Ba3AgNbS6 in R-3c | r2SCAN+rVV10 | m* of holes parallel to the (001) plane 3.4 m0 | effective hole mass along the crystallographic c axis 0.99 m0
VPd14Zn in P4/mmm | DFT (r2SCAN) | worst-axis ρ_0λ 13.9 ×10⁻¹⁶ Ω m² | current spin polarization -13 %
BaMn2O(PO4)2 in C2 | r2SCAN+U | site-averaged Mn spin moment (incl. induced contributions) 4 μ_B
Li2Sc2Pd2PbSn in P-4m2 | r2SCAN shifted to the HSE06 gap | calculated offset of the absorption onset above the band gap 0.56 eV | E_onset (direct absorption, α = 10/μm) 1.13 eV | α_direct at λ = 589 nm 40 per μm | ideal solar cell efficiency for a 0.5 μm thick absorber with direct absorption only 11.1 %
NaRhGeO4 in Imma | hybrid DFT (HSE06) | calculated VBM–CBM gap 3.44 eV
Ag5F in Cmmm | DFT (r2SCAN) | ε′(633 nm) -6.8 | imaginary permittivity ε″ at 633 nm 4.4
Ca2MgZn4Ge3 in P-4m2 | DFT (r2SCAN) | interband imaginary permittivity ε″ at 0.5 eV 14 | interband imaginary permittivity ε″ at 0.75 eV 11 | interband imaginary permittivity ε″ at 1 eV 19 | interband imaginary permittivity ε″ at 1.25 eV 20 | interband imaginary permittivity ε″ at 1.5 eV 21 | interband imaginary permittivity ε″ at 2 eV 23
MgTiAg2 in Fm-3m | DFT (r2SCAN) | abs. cross section per particle volume (small sphere in water, 400–700 nm) 20 μm²/μm³ | abs. cross section per particle volume (small sphere in water, 700–1350 nm) 6.1 μm²/μm³
Rb3Au3Sb2 in R-3m | r2SCAN+rVV10 shifted to the HSE06 gap | calculated offset of the absorption onset above the band gap 0.31 eV | E_onset (direct absorption, α = 10/μm) 2.24 eV | α_direct at λ = 589 nm 5.0 per μm | ideal solar cell efficiency for a 0.5 μm thick absorber with direct absorption only 21.7 %
Cs2TiTeSe2 in Cmcm | r2SCAN+rVV10 | nearest-neighbour Ti–Se distance 2.52 angstrom | nearest-neighbour Ti–Te distance 2.60 angstrom | nearest-neighbour Cs–Se distance 3.59 angstrom
Y2Ag6Al in P-3m1 | DFT (r2SCAN) | Y 4d contribution to N(E_F) in states per eV per Y atom 0.83 | Ag 4d contribution to N(E_F) in states per eV per Ag atom 0.047 | Al 3p contribution to N(E_F) in states per eV per Al atom 0.41
ScSb in Pm-3m | DFT (r2SCAN) (remark: elastically unstable) | second-order elastic constant C11 62.3 GPa | second-order elastic constant C12 78.6 GPa | second-order elastic constant C44 -58.4 GPa
C28H12F2I2N4S12 in P-1 | r2SCAN+rVV10 | avg. Bader charge (C) 0.05 e | avg. Bader charge (H) 0.12 e | avg. Bader charge (N) -1.30 e | avg. Bader charge (S) 0.27 e | avg. Bader charge (I) 0.33 e | avg. Bader charge (F) -0.69 e
CaY2 in I4/mmm | DFT (r2SCAN) | density of states at the Fermi level 0.97 per eV per atom
Y2AgIn8 in P4/mmm | DFT (r2SCAN) | ε′(633 nm) -19 | imaginary permittivity ε″ at 633 nm 27
Cs2TcI4Br2 in C2/m | r2SCAN+rVV10 | electron density-of-states effective mass 5.0 m0 | CB effective density of states at 300 K 2.8e+20 cm⁻³ | E(next same-spin CB) − E(lowest CB) 0.01 eV | valence-band hole effective mass 1.1 m0 | hole DOS mass m_dh 2.2 m0 | effective density of states in the valence band at 300 K 8.3e+19 cm⁻³